At the RPBE//rev-vdW-DF2 level, the reaction Ru(EtCp)2* → Ru(cyclo[C(CHCH3)CHCHCHCH])(EtCp)* + H* on Ru(0001) precovered with 0.6 (EtCp) per nm² (1.59 nm² cell) (remark: any barrier to entering the layer is left out) shows an apparent activation energy relative to the gas-phase reactant of 1.62 eV.
At the r2SCAN+rVV10//rev-vdW-DF2 level, the reaction SiI3N(C(CH3)(NCH(CH3)2))(CH(CH3)2)* → SiI2N(C(CH3)(NCH(CH3)2))(CH(CH3)2)* + I* on Ni-terminated δ-Ni2Si(100) (axes b < a < c) (remark: the same calculation in rev-vdW-DF2 missed its lab check; further bonds break past the saddle) shows an apparent activation energy relative to the gas-phase reactant of -2.06 eV.
According to RPBE//rev-vdW-DF2, N2* → 2 N* on Ni/Si-terminated NiSi(111) has an apparent activation energy relative to the gas-phase reactant of 1.62 eV.
According to optB88-vdW//rev-vdW-DF2, the surface reaction CH2NH(ads) → CH2N(ads) + H(ads) on C49-TiSi2(021) with Si termination (lattice parameters a < c < b) (remark: the same calculation in rev-vdW-DF2 missed its lab check) has an apparent activation energy relative to the gas-phase reactant of -0.97 eV.
According to RPBE//rev-vdW-DF2, the elementary step SiCl4* + * → SiCl3* + Cl* on NbSi2(10-12) with Si termination has an apparent activation energy relative to the gas-phase reactant of 0.98 eV.
At the RPBE//rev-vdW-DF2 level, the reaction MoOCl4* → MoOCl3* + Cl* on Mo(110) precovered with 7.1 CH3 per nm² (1.12 nm² cell) (remark: the barrier may be too high, as the path starts above the reactants' lowest state; the layer rearranges into a higher form than its reference, and a lower one may exist) shows an apparent activation energy relative to the gas-phase reactant of 0.96 eV.
At the rev-vdW-DF2 level, SiI2* → SiI* + I* on the Si-terminated tetragonal MoSi2(112) surface (remark: this method missed its lab check) shows an apparent activation energy relative to the gas-phase reactant of -2.36 eV.
According to r2SCAN+rVV10//rev-vdW-DF2, the reaction Ir(EtCp)(cod)* → Ir(cod)* + (EtCp)* on Ir(111) precovered with 1.2 (EtCp) per nm² (1.61 nm² cell, cod: 1,5-cyclooctadiene) (remark: the same calculation in rev-vdW-DF2 missed its lab check on clean surfaces' barriers; the barrier may be too high, as the path starts above the reactants' lowest state; any barrier to entering the layer is left out; the saddle is mainly another motion than the bond's breaking) has an apparent activation energy relative to the gas-phase reactant of -0.31 eV.